Computed values

Q: What does r2SCAN+rVV10 give for COS (R3m)?
A: The computed band gap Eg is 4.97 eV.

Q: What does r2SCAN+D3(BJ) give for C4Br4S3 (P-1)?
A: The computed band gap Eg is 1.51 eV.

Q: What does optB88-vdW give for Al2CuAu6 (C2/m)?
A: The computed band gap Eg is 0.00 eV.

Task: estimate the BEEF-vdW result for InZnPd2Pt4Mg8 (P2/m).
Answer: computed band gap Eg 0.00 eV